Simulation summary

DFT-PBEsol predicts that phosphorus at the oxygen position (next to 2 Al) in Sr3Al2O6 (I4/mmm) (1/24 substitution) has a substitution energy of 7.64 eV.
DFT (LDA) predicts that a neutral antimony-on-gallium antisite defect (site 6 of 7) in Ga7AlAsSb7 (R3m) (cell size N_atoms = 48) has a largest spin moment on one atom of 0.000 μB.
DFT (r2SCAN) predicts that lithium at the magnesium position in MgTaRuIr (F-43m) (1/8 substitution) has a lattice constant a of 6.218 Å, a mean distance from the doped site to its 8 nearest neighbours of 2.674 Å and a change in volume per atom of -0.796 %.
DFT (LDA) gives the CdHg4Se2Te3 (11-20) surface (R3m) (slab thickness = 4.5 Å) a surface energy of 0.34 J/m2.
DFT (LDA) gives a neutral missing chromium atom in CrAl (P4/nmm) (32-atom supercell, Al-rich conditions) (remark: doubtful: it includes the strain energy of another functional's geometry) a formation energy of 2.91 eV.
DFT (r2SCAN) predicts that selenium at the bromine position in RbBrCl2 (P6_3/mmc) (1/8 substitution) has a substitution energy of 1.28 eV.
DFT (r2SCAN) predicts that a neutral missing yttrium atom (next to 3 Se and 3 Te) in Y8PTe4Se3 (R-3m) (32-atom supercell, elemental reference states) has a formation energy of 0.83 eV.
r2SCAN+SOC gives the (110) surface of HfTi2AlN (Cmcm) (11.9 Å film) a density of states within about 0.2 eV of the Fermi level of 0.754 states/eV per atom.
MS0 predicts that Ga3B5N7As (R3m) (remark: doubtful: it includes the strain energy of another functional's geometry) has a formation energy of -0.54 eV/atom.
r2SCAN+D3(BJ)+SOC gives a neutral native lanthanum interstitial in La2Zn2In (P4/mbm) (cell size N_atoms = 30) a density of states within about 0.4 eV of the Fermi level of 0.736 states/eV per atom.
DFT-PBEsol predicts that manganese at the iron position in FePt2Ni (P4mm) (1/8 substitution) has a density of states within about 0.4 eV of the Fermi level of 1.182 states/eV per atom, a spin polarisation near the Fermi level of -21.02 % and a largest spin moment on one atom of 3.224 μB.
DFT-PBEsol gives LaYNiCu (Amm2) a volume of 21.4 Å³/atom.
HISS gives a neutral missing platinum atom in Ru2PtGa3 (P4/mmm) (cell size N_atoms = 24) a density of states within about 0.4 eV of the Fermi level of 0.232 states/eV per atom.
MS1 gives a two-dimensional crystal of Co2NiTe6 (P-31m) (number of layers: 2) a density of states within about 0.2 eV of the Fermi level of 0.326 states/eV per atom.
SevenNet-0 (machine-learned potential) gives the WNi3 (0001) surface (P6_3/mmc) (slab thickness = 6.3 Å) a surface energy of 2.45 J/m2.
PBEsol+D3(BJ) gives CaMgAuIn (C2/m) a calculated band gap of 0.00 eV.